Calculated properties

## AlN(0001), with NH2 on three in four of the top Al atoms and NH3 on the rest, tricarbonyl(1,3-cyclohexadiene)ruthenium adsorbed, 1.00 nm² cell
r2SCAN+rVV10 results
remark: the polar slab has an unscreened field
change in the cell's dipole moment on adsorption (positive if its positive end points outward): -0.19 e Å
zero-point energy correction to the adsorption energy: 0.01 eV
ΔS<sub>ads</sub> (harmonic, 250 °C, 1 bar): -188 J/(mol K)

## gas-phase dissociative electron attachment e⁻ + SiEt(NMe2)2 → SiEt(NMe2) + NMe2⁻
PBE0-D3(BJ)//ωB97X-D3(BJ) results
remark: not checked against measurements
thermochemical threshold at 0 K: 1.89 eV

## body-centered cubic Nb, Sn<sub>Nb</sub> center
r2SCAN results
remark: the same calculation in PBEsol missed its lab check
elastic dipole P, with P<sub>ij</sub> = P δ<sub>ij</sub> (positive for expansion of the host): 3.2 eV

## titanium at the Σ5 (001) twist grain boundary in face-centered cubic copper, one impurity atom per 0.64 nm²
r2SCAN results
remark: not checked against measurements
E<sub>seg</sub>^FS (substitutional site in bulk Cu → most stable site on either fracture surface, negative = bound): -0.11 eV